Calculated properties

| formula | space group | case | method | result |
|---|---|---|---|---|
| Mg4RhAu2Ag | R-3m | - | r2SCAN | lattice constant a 4.543 Å; lattice constant c 22.49 Å; density 8.698 g/cm³; mean distance to the nearest neighbour 2.737 Å; shortest distance between two atoms 2.725 Å |
| gamma-TeO2 | P212121 | P substituting for O (next to 1 Te), 1 in 16 | HSE06 | lattice constant a 4.547 Å; lattice constant b 5.046 Å; lattice constant c 9.092 Å; mean distance from the doped site to its nearest neighbour 2.446 Å; change in volume per atom 5.624 % |
| tetragonal In4SbTe3 | I4/mmm | - | r2SCAN | lattice constant a 6.201 Å; lattice constant c 12.32 Å; density 6.753 g/cm³; mean distance to the nearest neighbour 3.062 Å; mean distance from In to its 6 nearest neighbours 3.094 Å |
| Al3B5N5P3 | Cm | - | r2SCAN+D3(BJ) | lattice constant a 22.79 Å; lattice constant b 3.018 Å; lattice constant c 5.064 Å; density 2.860 g/cm³; mean distance to the nearest neighbour 1.664 Å; β of the conventional cell 96.65 ° |
| double perovskite barium ytterbium niobate | - | N replacing O, 1 in every 18 substituted | r2SCAN | lattice constant a 8.400 Å; mean distance from the doped site to its 2 nearest neighbours 2.163 Å; change in volume per atom 0.732 % |
| zinc-blende GeSi | - | Re replacing Si, 1 in every 27 substituted | r2SCAN | lattice constant a 5.551 Å; mean distance from the doped site to its 4 nearest neighbours 2.415 Å; change in volume per atom 0.302 % |
| monoclinic Hf2S4Se2Ti | C2/m | - | HSE06+D3 | lattice constant a 18.64 Å; lattice constant b 3.589 Å; lattice constant c 6.095 Å; density 5.630 g/cm³; mean distance to the nearest neighbour 2.500 Å; β of the conventional cell 91.34 ° |
| orthorhombic Al2As4In3P | Imm2 | Sn replacing As (site 4 of 4), 1 in every 20 substituted | r2SCAN | lattice constant a 4.145 Å; lattice constant b 4.175 Å; lattice constant c 29.77 Å; mean distance from the doped site to its 4 nearest neighbours 2.729 Å; change in volume per atom 0.950 % |